DFT results

With r²SCAN, we obtain for rhombohedral RbNp(AsO4)2 (R-3) an electron effective mass in the ab plane of 5.6 m_e.